Simulation summary

MACE-MPA-0+D3(BJ) (machine-learned potential) run on In4Ga4Se7Te (space group P1), neutral Te-on-In antisite (site 4 of 4), 32-atom cell, from the pure elements finished: energy of formation = 1.93 eV
HSE06 run on orthorhombic La4Cu3S4O4 (space group Fmm2), neutral point defect v_Cu (site 1 of 2), 30-atom cell, from the pure elements (remark: doubtful: it includes the strain energy of another functional's geometry) finished: energy of formation = 1.61 eV
PBEsol run on rhombohedral Hf4Zr3C7 (space group R3m), neutral point defect v_Hf (site 2 of 4), 42-atom cell finished: electronic DOS in a window of about ±0.4 eV centered on the Fermi energy = 0.270 states/eV per atom
LAK run on tetragonal Rh2PdAl3 (space group P4/mmm), point defect Ni_Pd, 1 in 4 (remark: doubtful: it includes the strain energy of another functional's geometry) finished: substitution energy E_sub = 0.45 eV